Computed values

Formula	Space group	experimental value	Theory	Calculated band gap [eV]
AlReSi	I41/amd, #141	-	DFT (r2SCAN)	0.39
Cd9Se2Te7	Cmc21, #36	-	r2SCAN+rVV10	1.11
AlBa3N3	P21/c, #14	-	r2SCANh	2.13
As2O5Ti	P21, #4	-	hybrid DFT (HSE06)	4.77
zinc-blende AlP	F-43m	band gap 2.45 eV (300 K)	GW (G₀W₀@r2SCAN)	2.65
Ba24PbS56Th7	Amm2, #38	-	hybrid DFT (HSE06)	0.05
Al3GeIr4K	P4/nmm, #129	-	hybrid DFT (HSE06)	0.00
chalcopyrite zinc silicon phosphide	-	band gap 2.07 eV (chalcopyrite, pseudodirect)	hybrid DFT (HSE06)	1.98
Na3Lu4YAg2O10	R-3m	-	r2SCANh	3.90
ZnAl3SnN5	I-4	-	hybrid DFT (HSE06)	2.37
ordered Cs0.5Rb0.5ScO2	P4mm, #99	-	hybrid DFT (HSE06)	5.22
Al2O7Si2	C2/m, #12	-	hybrid DFT (HSE06)	7.30
In2MoO6	P42/mnm, #136	-	r2SCANh	2.18
Ba9Ge9MnSn8	R3m, #160	-	hybrid DFT (HSE06)	0.07
Cd3Cu8GdGe3InSe12Te4	Pm, #6	-	hybrid DFT (HSE06)	0.97
CaMgN4W2	P-3m1, #164	-	hybrid DFT (HSE06)	1.12